Relaxed structures from a DFT study of Al on Si's site near the interface of Si3N4 on the polar faces of Al0.25Ga0.75N

They can include metastable forms and reference structures, such as a clean host or a free molecule. Learned potentials proposed many of the starting structures, and made any amorphous part.

A periodic cell (Al41Ga110H42N292Si99, charge +1), relaxed in HSE06:
584
Lattice="11.0371 11.4701 0 -11.9201 11.4701 0 -0.3003 -0.2072 23.7841" pbc="T T T"
H -4.192 10.319 0.016
H 7.261 10.317 0.038
N 0.04 6.632 0.531
N -1.725 12.673 0.471
N 9.76 12.675 0.476
N -0.401 18.105 0.537
N -2.304 4.412 0.676
N -2.748 15.881 0.682
N 0.753 3.526 0.835
N 2.123 8.9 0.844
N -0.916 9.681 0.822
N -7.172 11.08 0.767
N 4.298 11.083 0.785
N -4.93 13.453 0.803
N 6.55 13.453 0.803
N -8.087 14.187 0.832
N 3.387 14.191 0.832
N 0.307 14.995 0.836
N -5.832 16.498 0.768
N 5.649 16.501 0.762
N 1.682 20.375 0.846
N -1.357 21.154 0.831
N -3.173 7.374 0.915
N -6.235 8.046 0.911
N 5.244 8.045 0.921
N -3.616 18.845 0.929
N 3.101 5.807 0.967
N -4.009 10.422 1.002
N 7.467 10.424 1.019
N -10.282 11.89 0.96
N 1.192 11.887 0.957
N 2.658 17.282 0.965
Ga -3.177 13.969 1.241
Ga 8.303 13.972 1.241
Ga -1.338 7.858 1.329
Al -2.229 10.969 1.311
Al 9.25 10.974 1.317
Ga -1.78 19.331 1.334
Al 0.407 1.683 1.357
Ga -0.526 4.874 1.391
Ga -3.644 5.576 1.438
Ga 1.786 7.051 1.372
Al 0.837 10.189 1.418
Ga -5.382 11.745 1.421
Ga 6.092 11.751 1.429
Ga -8.555 12.366 1.435
Ga 2.916 12.371 1.435
Al -0.039 13.149 1.351
Ga -6.234 14.663 1.398
Ga 5.245 14.667 1.391
Ga -0.968 16.345 1.393
Ga -4.088 17.045 1.444
Al 4.324 17.742 1.449
Ga 1.347 18.527 1.373
Al 0.398 21.664 1.423
Ga 2.579 4.095 1.458
Al 4.763 6.271 1.456
Ga -4.49 8.632 1.54
Ga -7.576 9.333 1.492
Ga 3.898 9.331 1.498
Ga 2.136 15.569 1.452
Ga 6.986 8.633 1.554
N -2.253 10.935 3.229
N 9.229 10.94 3.237
N 0.36 1.759 3.274
N -2.684 2.517 3.251
N -0.513 4.846 3.306
N -1.376 7.839 3.29
N 0.86 10.073 3.326
N -0.086 13.226 3.267
N -3.13 13.986 3.252
N -0.956 16.319 3.307
N -1.818 19.314 3.297
N 0.42 21.549 3.332
N 2.576 4.054 3.406
N -3.651 5.547 3.362
N -6.65 6.332 3.37
N 4.827 6.329 3.378
N 1.732 7.111 3.371
N -4.529 8.613 3.449
N -7.58 9.324 3.418
N 3.896 9.321 3.423
N -5.393 11.675 3.37
N 6.084 11.678 3.376
N -8.425 12.427 3.384
N 3.05 12.427 3.38
N -6.259 14.793 3.359
N 5.22 14.795 3.351
N 2.134 15.526 3.399
N -4.095 17.019 3.371
N 1.292 18.587 3.371
N 6.948 8.615 3.463
Ga -1.379 1.246 3.938
Ga -2.274 4.288 3.947
Al 3.041 5.829 3.917
Ga -0.934 9.644 3.923
Ga -10.232 11.92 3.915
Ga 1.244 11.914 3.905
Ga -1.824 12.709 3.931
Ga -4.924 13.483 3.922
Ga 6.558 13.489 3.92
Ga -2.717 15.756 3.943
Al 2.603 17.301 3.907
Ga -1.372 21.121 3.927
Ga 0.804 3.523 3.965
Ga -0.034 6.606 3.99
Ga -3.148 7.34 3.973
Al -6.261 8.08 4.009
Al 5.212 8.079 4.014
Al 2.136 8.851 3.994
Ga -4.025 10.433 3.964
Ga 7.455 10.441 3.966
Ga -7.133 11.144 4.032
Ga 4.341 11.145 4.029
Ga -8.017 14.226 3.989
Ga 3.463 14.226 3.978
Ga 0.364 14.989 3.952
Al -5.832 16.526 3.974
Al 5.649 16.527 3.968
Ga -0.472 18.08 3.986
Ga -3.589 18.813 3.977
Al 1.7 20.328 3.993
N 3.002 5.841 5.85
N 2.562 17.312 5.836
N -1.376 1.227 5.894
N 0.779 3.543 5.923
N -2.223 4.297 5.898
N -5.369 5.042 5.853
N -0.03 6.554 5.942
N -3.143 7.356 5.91
N -6.285 8.128 5.89
N 5.189 8.127 5.896
N 2.162 8.846 5.896
N -9.312 8.855 5.897
N -0.947 9.645 5.875
N -4.057 10.452 5.918
N 7.427 10.461 5.921
N -10.223 11.931 5.895
N 1.253 11.924 5.879
N -1.825 12.69 5.884
N -4.934 13.426 5.899
N 6.55 13.432 5.893
N -8.023 14.221 5.935
N 3.457 14.216 5.918
N 0.338 15.008 5.907
N -2.667 15.767 5.899
N -5.811 16.512 5.864
N -0.469 18.028 5.941
N -3.584 18.832 5.921
N -1.381 21.121 5.883
N -7.11 11.129 5.986
N 4.367 11.127 5.98
Ga -2.715 2.498 6.508
Ga 2.57 4.052 6.523
Al -0.495 4.797 6.524
Ga -3.603 5.553 6.493
Ga -6.701 6.317 6.506
Ga 4.773 6.318 6.512
Al 1.722 7.089 6.488
Ga -1.366 7.867 6.529
Ga -4.501 8.639 6.499
Ga 6.969 8.654 6.486
Al -7.58 9.364 6.518
Al 3.888 9.366 6.516
Ga -10.643 10.147 6.544
Ga 0.827 10.14 6.534
Ga -2.269 10.909 6.534
Ga 9.217 10.92 6.535
Al -5.372 11.679 6.526
Al 6.103 11.691 6.516
Ga 3.009 12.433 6.55
Ga -0.057 13.199 6.533
Ga -3.158 13.959 6.497
Ga -6.251 14.726 6.53
Ga 5.228 14.729 6.522
Ga 2.136 15.519 6.5
Al -0.929 16.264 6.498
Ga -4.044 17.025 6.486
Al 1.291 18.563 6.475
Ga -1.801 19.345 6.52
Ga 0.388 1.739 6.557
Ga -8.465 12.434 6.562
N -0.485 4.78 8.422
N -3.649 5.542 8.429
N 1.729 7.085 8.383
N -4.532 8.619 8.445
N 6.934 8.644 8.437
N -7.554 9.327 8.411
N 3.913 9.328 8.41
N -5.382 11.682 8.434
N 6.088 11.696 8.42
N -3.162 13.964 8.444
N -0.913 16.246 8.395
N -4.082 17.024 8.437
N 1.299 18.563 8.367
N 0.423 1.699 8.533
N -2.717 2.493 8.451
N 2.618 4.011 8.49
N -6.649 6.311 8.466
N 4.836 6.314 8.483
N -1.374 7.899 8.471
N -10.633 10.187 8.529
N 0.837 10.178 8.505
N -2.271 10.906 8.489
N 9.222 10.911 8.494
N -8.493 12.472 8.53
N 2.976 12.466 8.512
N -0.028 13.156 8.502
N -6.283 14.757 8.497
N 5.19 14.752 8.479
N 2.182 15.472 8.46
N -1.81 19.376 8.478
Ga -2.279 4.3 9.031
Al -5.371 5.026 9.046
Ga -0.04 6.593 9.023
Ga -3.166 7.346 9.012
Al -6.254 8.082 9.023
Al 5.212 8.096 9.01
Ga -2.699 15.764 8.981
Al -5.806 16.502 9.044
Ga -0.459 18.056 8.974
Ga -3.62 18.852 8.956
Ga -1.386 1.237 9.11
Ga 0.849 3.515 9.136
Ga 3.028 5.816 9.096
Ga -9.318 8.854 9.1
Ga 2.141 8.852 9.097
Ga -4.054 10.398 9.079
Ga 7.425 10.437 9.052
Ga -7.166 11.13 9.059
Ga 4.306 11.138 9.05
Al 1.27 11.908 9.144
Ga -1.829 12.694 9.091
Ga -4.938 13.462 9.081
Ga 6.538 13.477 9.083
Al -8.019 14.229 9.103
Al 3.462 14.219 9.094
Ga 0.426 14.959 9.087
Ga 2.591 17.273 9.078
Ga -0.925 9.68 9.181
Al -10.198 11.924 9.167
Ga -1.357 21.163 9.185
N -5.355 4.992 10.936
N -0.014 6.626 10.947
N -3.14 7.361 10.919
N -6.271 8.076 10.911
N 5.204 8.1 10.916
N -2.682 15.777 10.92
N -0.442 18.081 10.905
N -3.615 18.904 10.886
N -2.281 4.291 10.955
N -4.054 10.399 11.046
N 7.426 10.455 11.012
N -7.214 11.043 11.003
N 4.263 11.049 10.994
N -1.856 12.761 11.04
N 6.592 13.458 11.048
N -8.003 14.244 11.008
N 3.462 14.218 10.99
N -5.743 16.483 10.965
N 2.522 17.296 11.029
N -1.399 1.28 11.055
N 0.842 3.495 11.139
N 3.001 5.855 11.055
N -9.301 8.799 11.073
N 2.161 8.8 11.07
N -10.226 11.912 11.094
N 1.221 11.896 11.055
N -4.876 13.449 11.055
N 0.411 14.929 11.076
N -0.937 9.738 11.203
N -1.372 21.179 11.271
Ga -0.882 16.289 11.446
Ga -3.98 17.112 11.438
Ga -0.513 4.851 11.529
Ga 6.951 8.67 11.476
Al -3.133 14.043 11.547
Ga -1.819 19.314 11.475
Al -2.694 2.56 11.593
Ga -3.622 5.598 11.582
Ga -6.693 6.258 11.554
Ga 4.818 6.289 11.56
Ga -1.389 7.88 11.6
Ga -4.496 8.576 11.562
Al -7.548 9.255 11.596
Al 3.895 9.281 11.574
Ga -5.454 11.628 11.588
Ga 6.004 11.681 11.575
Al -0.082 13.158 11.617
Ga -6.236 14.696 11.632
Ga 5.22 14.696 11.649
Al 1.239 18.534 11.647
Al 0.361 1.706 11.655
Al 1.664 7.066 11.678
Ga -2.354 11.017 11.737
Ga -8.434 12.437 11.698
Ga 3.001 12.426 11.702
Ga 2.625 4.07 11.792
Ga 9.124 11.034 11.773
Ga 2.18 15.502 11.775
Ga -10.521 10.114 11.873
Ga 0.917 10.108 11.856
H 0.259 1.48 13.226
H -0.215 13.015 13.203
H 3.093 12.493 13.264
H -8.171 12.626 13.29
N -3.252 17.543 13.319
N -2.101 18.672 13.311
N -2.551 2.867 13.396
N -0.702 5.162 13.446
N -4.512 8.242 13.443
N -5.836 11.501 13.419
N 5.708 11.481 13.434
N -3.023 14.463 13.362
N -0.922 16.495 13.42
N -3.414 5.724 13.496
N -6.498 6.086 13.453
N 5.202 6.177 13.467
N 1.365 7.129 13.548
N -1.509 7.78 13.488
N -7.432 8.677 13.548
N 6.846 8.728 13.489
N 0.92 18.645 13.529
N 3.975 8.714 13.56
N 3.01 4.374 13.665
N 5.105 14.596 13.695
N -6.326 14.65 13.72
N 2.475 15.74 13.663
N -9.912 9.827 13.817
N 1.511 9.81 13.814
N 8.481 11.323 13.801
N -2.917 11.507 13.798
H -0.285 15.794 13.812
Si -2.352 4.498 13.925
H -0.034 4.502 13.87
H -7.217 9.607 13.941
H 4.115 9.662 13.945
H -5.343 14.835 13.94
H 6.067 14.849 13.947
Si -2.574 16.021 13.884
Si -3.101 7.369 14.005
Si -6.002 7.588 14.037
Si -0.246 6.802 14.11
Si 5.402 7.746 14.082
Si -0.573 18.104 14.136
Al -3.648 19.166 14.129
Si 6.893 10.522 14.168
Si 4.1 16.087 14.206
Si -7.309 16.181 14.225
H 0.494 2.634 14.303
Si 2.309 8.335 14.331
Si 1.941 19.824 14.32
H 9.246 10.916 14.378
H -2.174 11.021 14.352
Si -6.349 12.826 14.444
H 0.049 14.037 14.399
Si -4.538 11.211 14.486
Si 5.34 12.767 14.56
Si 8.271 13.122 14.622
Si -3.107 13.216 14.557
N 0.587 3.387 14.994
Si 2.201 3.937 15.115
Si -10.563 10.609 15.122
Si 0.869 10.603 15.111
N -4.683 12.886 15.134
N 0.137 14.789 15.091
Si 1.749 15.349 15.151
N 6.779 13.09 15.33
N -10.399 12.281 15.375
N 1.084 12.266 15.384
N -0.832 10.671 15.53
N -2.682 15.844 15.547
N -1.228 22.086 15.544
N -2.253 4.306 15.591
N -1.381 1.808 15.723
N -5.798 7.655 15.746
N -3.026 7.841 15.707
N -8.53 14.225 15.68
N 2.934 14.205 15.721
N 5.706 7.692 15.772
N -4.897 10.187 15.776
N 6.561 10.189 15.801
N -7.272 11.944 15.767
N 4.227 11.929 15.765
N -1.85 13.321 15.758
N -3.41 19.534 15.836
N -0.396 6.777 15.862
N 4.244 16.3 15.942
N -0.843 18.243 15.857
Si -0.855 3.43 16
N -8.68 8.044 16.002
N 2.806 8.054 16.006
Si -1.309 14.922 16.05
N -7.198 16.332 15.954
Si -0.114 0.793 16.122
Si -0.548 12.293 16.136
Si 2.596 12.641 16.138
Si -8.903 12.67 16.138
H -2.795 16.652 16.144
H -2.398 5.107 16.186
N 1.955 5.267 16.255
Si -4.45 8.592 16.279
N 1.488 16.721 16.253
Si 7.024 8.646 16.41
Si -1.683 7.575 16.743
Si -7.11 7.924 16.742
N 1.253 10.007 16.743
Si 4.365 7.955 16.768
N -10.161 10.047 16.758
Si -6.215 10.869 16.775
Si 5.278 10.903 16.779
Si -7.379 14.827 16.832
Si -2.084 19.098 16.801
H -5.508 13.526 16.918
H 5.976 13.559 16.93
Si 4.097 14.81 16.853
Si 0.482 5.739 17.002
Si 0.045 17.208 17.031
Si 3.444 5.412 17.065
Si -0.395 10.208 17.148
Si 2.992 16.861 17.053
Si -0.77 21.681 17.177
N -7.234 9.571 17.374
N 4.231 9.598 17.381
N -0.407 4.194 17.452
Si -8.959 9.165 17.46
Si 2.496 9.18 17.453
N -0.886 15.697 17.48
N -6.23 13.839 17.571
N 5.232 13.823 17.605
H -4.675 6.054 17.693
H -5.105 17.553 17.711
N -1.202 8.918 17.781
N 2.157 12.818 17.788
N -9.336 12.853 17.778
N -1.542 20.389 17.844
N -0.14 0.32 17.86
N -2.081 6.424 17.938
N -0.604 11.8 17.855
N 3.598 18.175 17.948
N 3.504 4.016 18.049
N 4.061 6.719 17.96
N -4.406 8.778 17.995
N -5.086 11.599 18.026
N -2.517 17.926 17.956
N 7.053 8.785 18.088
N 6.404 11.59 18.062
N 3.041 15.479 18.062
H -9.905 12.121 18.175
H 1.599 12.083 18.193
N 0.597 6.747 18.432
H 8.335 13.6 18.439
N 0.161 18.211 18.447
Si -3.554 5.99 18.646
H -3.217 13.629 18.598
Si -4.119 10.367 18.724
Si -3.989 17.49 18.67
Si 7.361 10.382 18.79
Si -9.241 14.216 18.793
Si 2.23 14.197 18.796
Si -1.422 3.889 18.89
Si -1.872 15.369 18.929
N -1.836 2.207 18.966
Si -6.026 12.763 19.007
Si 5.462 12.758 19.021
N -2.282 13.69 18.988
N -3.127 4.43 19.197
Si -0.916 6.511 19.222
N -9.379 8.851 19.191
N 2.102 8.853 19.187
N -3.569 15.921 19.206
Si -1.113 0.694 19.278
N -2.51 10.678 19.349
Si -1.567 12.162 19.28
Si -1.351 17.993 19.25
N 8.985 10.675 19.372
Si -1.38 9.299 19.484
Si -1.795 20.782 19.528
Si -4.981 8.129 19.559
Si 6.491 8.138 19.637
Si 4.267 6.293 19.687
Si 3.83 17.749 19.67
N 1.314 3.041 19.828
Si 1.593 7.271 19.781
N -6.941 11.41 19.807
N 4.535 11.412 19.83
N 0.85 14.502 19.819
Si 1.165 18.738 19.796
N -0.549 4.974 19.921
N -0.991 16.455 19.944
N -8.09 13.768 19.962
N 3.36 13.773 19.994
N -6.501 16.389 20.034
N 4.978 16.38 20.027
N 2.558 5.869 20.119
N -3.984 6.866 20.093
N -6.588 7.93 20.113
N 2.121 17.333 20.129
N -4.423 18.339 20.131
N -1.585 7.774 20.164
N 4.882 7.934 20.156
N -4.843 9.757 20.164
N 6.636 9.769 20.223
N -5.519 13.968 20.22
N 5.95 13.957 20.241
N -2.025 19.254 20.191
Si -4.375 4.053 20.295
Si -4.82 15.541 20.301
N -0.035 9.895 20.431
Si -9.756 10.073 20.436
Si 1.711 10.068 20.43
N -9.779 11.799 20.352
N 1.692 11.793 20.362
Si 1.121 4.664 20.465
Si 0.687 16.128 20.473
N -0.46 21.367 20.49
Si -6.693 9.744 20.65
Si -8.147 12.21 20.649
Si -7.025 14.846 20.613
Si 4.448 14.843 20.616
Si 4.774 9.76 20.681
Si 3.323 12.21 20.664
Si 1.131 1.609 20.903
H -0.395 10.706 20.949
Si 0.682 13.074 20.905
N -0.488 0.95 20.995
N -0.937 12.409 20.999
H -0.812 22.187 20.997
Si -2.79 7.375 21.314
H 0.14 8.222 21.343
Si -3.225 18.851 21.346
N 0.69 7.366 21.395
N 0.257 18.831 21.403
H -0.277 19.699 21.366
N -8.335 9.894 21.52
N 3.129 9.897 21.534
Si -4.216 10.093 21.762
Si 7.257 10.1 21.812
N -4.133 4.33 22.033
N -3.548 11.749 22.016
N 7.932 11.753 22.036
N -4.577 15.801 22.039
N 0.771 4.832 22.178
N -1.936 6.032 22.209
N -3.279 8.744 22.17
N 8.198 8.746 22.204
N 0.332 16.299 22.186
N -2.375 17.501 22.224
N -5.946 10.154 22.251
N 5.52 10.155 22.289
H -4.355 12.295 22.332
H 7.127 12.312 22.336
N -7.852 12.417 22.327
N 3.616 12.417 22.342
N -7.415 15.117 22.267
N 4.062 15.122 22.271
Si -1.666 1.262 22.382
N 1.668 2.301 22.395
N -1.371 3.038 22.385
H -6.016 6.146 22.392
H 5.457 6.143 22.401
Si -2.113 12.726 22.376
N 1.219 13.771 22.394
N -1.817 14.507 22.384
Si -0.171 6.241 22.49
Si -0.608 17.708 22.499
Si -2.523 4.409 22.687
Si -2.966 15.877 22.694
Si -7.424 10.834 22.802
Si 4.038 10.838 22.822
Si -6.162 16.224 22.797
Si 5.32 16.226 22.79
Si 0.368 3.353 22.895
Si -8.5 13.885 22.895
Si 2.974 13.891 22.895
Si -0.078 14.82 22.896
H 1.895 8.681 23.609
H -1.264 9.455 23.584
H 1.45 20.157 23.61
H -1.705 20.928 23.593
H -3.526 7.33 23.69
H -6.505 7.89 23.676
H 4.976 7.892 23.687
H -3.973 18.807 23.705
